Calculated properties

beta-PtO2 (Pnnm), under uniaxial strain of -4.5% in the [001] direction by PBEsol -> energy relative to the unstrained cell 24.45 meV/atom, uniaxial stress, positive in tension -15.48 GPa
Ge3Si5 (R3m), +0.8% uniaxial strain along [0001] by PBEsol -> energy relative to the unstrained cell 0.685 meV/atom, uniaxial stress, positive in tension 1.306 GPa
Al1 As2 B2 P1 (Imm2), uniaxially strained by +2% along [010], zero transverse strain by PET-OMat-S (machine-learned potential) -> energy relative to the unstrained cell 4.468 meV/atom, uniaxial stress, positive in tension 4.423 GPa
Ca1 O6 Pb2 Pt1 (Cmmm), under uniaxial strain of +1.5% in the [100] direction by HSE06 -> energy relative to the unstrained cell 1.883 meV/atom, uniaxial stress, positive in tension 2.915 GPa
Pd2 Ta1 (Immm), (100) biaxial strain, ε = -0.75% by SevenNet-l3i5 (machine-learned potential) -> energy relative to the unstrained cell 1.078 meV/atom, mean in-plane stress, positive in tension -1.433 GPa
Si1 Sn1 (P6_3mc), (0001) biaxial strain, ε = +2% by MS-PBEl -> energy relative to the unstrained cell 9.945 meV/atom, mean in-plane stress, positive in tension 2.732 GPa
Cd1 Pb6 Se7 (I4/mmm), (110) biaxial strain, ε = +1% by MACE-MPA-0 (machine-learned potential) -> energy relative to the unstrained cell 1.781 meV/atom, mean in-plane stress, positive in tension 0.936 GPa
In6 Ir1 (P4/mmm), (110) biaxial strain, ε = -3% by HISS (remark: doubtful) -> energy relative to the unstrained cell 14.86 meV/atom
delafossite AgInO2 (R-3m), -3% uniaxial strain along [11-20], other dimensions held by mBEEF -> energy relative to the unstrained cell 8.492 meV/atom, uniaxial stress, positive in tension -5.486 GPa
Hg4 Mg1 Se4 Te1 (I-4m2), (001) biaxial strain, ε = +2.4% by r2SCAN -> energy relative to the unstrained cell 3.924 meV/atom, mean in-plane stress, positive in tension 0.860 GPa
Mg1 Se3 Te1 Zn3 (Amm2), (001) biaxial strain, ε = +3% by LDA -> energy relative to the unstrained cell 8.958 meV/atom, mean in-plane stress, positive in tension 1.897 GPa
Pb1 S1 Se1 Sn1 (Pmm2), (100) biaxial strain, ε = +3% by r2SCAN -> energy relative to the unstrained cell 11.39 meV/atom, mean in-plane stress, positive in tension 1.973 GPa
Al1 Bi1 Br1 S4 Sb1 (Cm), (001) biaxial strain, ε = -2.4% by MACE-MPA-0+D3(BJ) (machine-learned potential) -> energy relative to the unstrained cell 7.313 meV/atom, mean in-plane stress, positive in tension -2.114 GPa
Cd2 Hg1 S1 Se3 Zn1 (Pmm2), +2.4% (001) biaxial strain, out-of-plane dimension fixed by r2SCAN -> energy relative to the unstrained cell 10.54 meV/atom, mean in-plane stress, positive in tension 2.527 GPa
BaNb2O6 (C2/m), -2.4% uniaxial strain along [001] by PBEsol -> energy relative to the unstrained cell 3.774 meV/atom, uniaxial stress, positive in tension -3.361 GPa
Ca3 Ga1 O1 (Pm-3m), (001) biaxial strain, ε = -1.6% by TM (remark: doubtful: the k-mesh, or the interpolation on it, may be too coarse) -> energy relative to the unstrained cell 4.468 meV/atom, mean in-plane stress, positive in tension -1.690 GPa
ilmenite-type MgGeO3 (R-3), (10-10) biaxial strain, ε = -3% by MACE-MPA-0+D3(BJ) (machine-learned potential) -> energy relative to the unstrained cell 19.83 meV/atom, mean in-plane stress, positive in tension -11.13 GPa
zinc blende SiGe, (110) biaxial strain, ε = -1.2% by PET-MAD-S 1.6 (machine-learned potential) -> energy relative to the unstrained cell 3.342 meV/atom, mean in-plane stress, positive in tension -2.072 GPa
Co1 Pd3 (P4/mmm), (001) biaxial strain, ε = +2% by SOGGA (remark: doubtful) -> energy relative to the unstrained cell 6.387 meV/atom
Cu2 Ga1 In1 Te4 (I-42m), (001) biaxial strain, ε = +1.5% by N12 -> energy relative to the unstrained cell 2.203 meV/atom, mean in-plane stress, positive in tension 0.888 GPa
Ba1 Hg1 Se2 (Amm2), under uniaxial strain of +2% in the [100] direction by PET-MAD-S 1.6 (machine-learned potential) -> energy relative to the unstrained cell 1.830 meV/atom, uniaxial stress, positive in tension 0.938 GPa
Mn1 Nb4 (I4/m), (001) biaxial strain, ε = +1% by PET-MAD-S 1.6 (machine-learned potential) -> energy relative to the unstrained cell 3.364 meV/atom, mean in-plane stress, positive in tension 3.117 GPa
Ta (Im-3m), +1% uniaxial strain along [001] by PET-OMat-S (machine-learned potential) -> energy relative to the unstrained cell 0.441 meV/atom, uniaxial stress, positive in tension 0.811 GPa
Ge1 Li2 Se3 (Imm2), +2% (001) biaxial strain, out-of-plane dimension fixed by rSCAN -> energy relative to the unstrained cell 3.973 meV/atom, mean in-plane stress, positive in tension 1.379 GPa